Calculated properties

1. hexagonal Ca$_6$Co$_6$IBr$_2$ (space group P-6m2, no. 187): DFT-r2SCAN (remark: the magnetic order is undecided) largest atom-resolved magnetic moment 1.63 μB, magnetization 0.23 T, absolute DOS spin polarization at E$_F$ 1 %, magnetic energy difference ΔE = E$_{other}$ − E$_{FM}$ (lowest-energy other order) 0.0 meV per magnetic atom
2. MnTi7F24 (space group P-1): r²SCAN+U (remark: the magnetic order is undecided) largest atom-resolved magnetic moment 4.23 μB, magnetization 0.28 T, magnetic energy difference ΔE = E$_{other}$ − E$_{FM}$ (lowest-energy other order) 4 meV per magnetic atom